Calculated properties

Crystal & Symmetry & Functional & Result \\
\hline
V6Cr5Ge & Immm & r²SCAN & net magnetization 0.0 μB/atom \\
K3CeCl6 & R-3 & r²SCAN+U & heat of formation -2.4 eV atom⁻¹ \\
potassium uranium titanium sulfide (K3U2TiS6) & #12 & r²SCAN & saturation magnetization 0.27 T; spin polarisation at the Fermi level 100 % \\
hafnium nickel arsenide (Hf3Ni4As4) & #6 & r²SCAN & average partial charge on hafnium by Bader partitioning 1.65 e; average partial charge on nickel by Bader partitioning -0.22 e; average partial charge on arsenic by Bader partitioning -1.02 e \\